At the PBE0-D3(BJ) level, the gas-phase reaction W(OiPr)5 → WH(OiPr)4 + Me2CO (remark: not checked against measurements) shows a reaction enthalpy at 298 K of 165.6 kJ/mol and a reaction entropy at 298 K and 1 bar of 194 J/(mol K).
At the r²SCAN+rVV10 level, the reaction Hf* + 4 F* + SiBr4(g) → Hf vacancy + HfF3Br(g) + SiFBr3(g) at a top Hf atom (originally bonded to 6 F) on glassy HfOF$_{2}$ (1.39 nm² surface cell) (remark: this method missed its lab check on which materials etch; one site of one small amorphous model) shows an overall reaction energy per atom removed of 2.58 eV.
At the ωB97M-V without VV10//ωB97X-D3(BJ) level, gaseous GaMe(NMe2)2 (name: bis(dimethylamido)(methyl)gallium) (remark: not checked against measurements) shows a mean static electronic polarizability of 16.7 Å³.
At the r²SCAN + Kubo-Greenwood on PBEsol geometries level, randomly placed P atoms on Rh sites in Rh in Fm-3m (2.9 per 100 lattice sites, atoms at rest, averaged over directions) (remark: not checked against measurements) shows a residual resistivity of 11.4 μΩ cm and a residual resistivity per defect concentration of 4.0 μΩ cm per % of sites.
At the scalar-relativistic ωB97M-V level, a pair of neutral Na and In atoms in vacuum (lowest-energy state found, with respect to the isolated atoms) (remark: not checked against measurements) shows an interaction energy (1.1 Å apart) of 61.92 eV, an interaction energy (1.2 Å apart) of 40.07 eV, an interaction energy (1.3 Å apart) of 26.50 eV, an interaction energy (1.4 Å apart) of 17.94 eV, an interaction energy (1.5 Å apart) of 12.41 eV and an interaction energy (1.6 Å apart) of 8.748 eV.
At the optB88-vdW//rev-vdW-DF2 level, Ir(MeCp)(chd) adsorbed on Ir(111) precovered with 5.6 NH per nm² (1.61 nm² cell, chd: 1,3-cyclohexadiene) (remark: the same calculation in rev-vdW-DF2 missed its lab check on clean surfaces; the layer has a lower arrangement that the search missed; the search may have missed a lower arrangement of the layer) shows an adsorption energy (negative if bound) of -1.20 eV.
At the r²SCAN+rVV10 level, N,N'-dimethylacetamidine adsorbed on α-cristobalite SiO2(101) with 4.9 single silanols per nm² (non-dissociative adsorption, θ = 0.61 nm⁻²) (remark: at best metastable, as a reacted form is lower in r2SCAN+rVV10) shows a shortest hydrogen bond (O-H···N, from the surface's H to the acceptor) of 1.43 Å and a largest change in C-N bond length on adsorption of -0.027 Å.
According to B2GP-PLYP-D3(BJ)//ωB97X-D3(BJ), the gas-phase dissociative ionization e⁻ + SiEt3Cl → SiEt2Cl⁺ + C2H5 + 2 e⁻ (remark: not checked against measurements) has a thermochemical threshold energy at 0 K of 10.21 eV.